DFT results

Calculations on In at the Σ5 (210)[001] symmetric tilt grain boundary in bcc Mo (one solute atom per 0.89 nm²) with r2SCAN (remark: not checked against measurements) yield a free surface segregation energy E_seg (bulk Mo substitutional reference, most stable site on either fracture surface, exothermic negative) of -2.86 eV.